Computed values

Zr<sub>2</sub>Ni<sub>5</sub>Rh (Pbam) by r2SCAN meta-GGA -> ⟨V<sub>Bader</sub>⟩(Zr) 12.0 Å^3, ⟨V<sub>Bader</sub>⟩(Ni) 13.0 Å^3, ⟨V<sub>Bader</sub>⟩(Rh) 16.9 Å^3